Calculated properties

Within HSE06, C3 Hf2 N1 Ti2 [R-3m, no. 166] is found to have a computed band gap of 0.00 eV.

CsRbSr2Sb2 [P4mm] was studied in AK13, where its computed band gap equals 2.68 eV.

Within PBEsol, a (10-10) slab of Ag3 In6 Sr2 [P-62m, no. 189] (21.9 Å slab) is found to have a computed band gap of 0.00 eV.

B2 C1 Lu1 [Pbam, no. 55] was studied in SG4, where its computed band gap equals 0.00 eV.

Within HSE06, a (001) slab of Ca2 La1 O6 Sb1 [P21/c, no. 14] (12.3 Å slab) (remark: doubtful: the cells may differ in a second way, such as a distortion that only some of them made, so their differences needn't come from the stated change) is found to have a computed band gap of 3.93 eV.

A (001) slab of Ag3 Au4 La2 (approximately 7 Å thick, indexed in the ordered unit cell, with Pt on the outermost Au sites) was studied in HSE06, where its computed band gap equals 0.00 eV.

The (0001) surface of TaPd3 [P63/mmc] (11.5 Å film) was studied in HSE03, where its computed band gap equals 0.00 eV.

Within HSE06, Ca2 Cs1 H8 Rb3 [Amm2, no. 38] is found to have a computed band gap of 4.18 eV.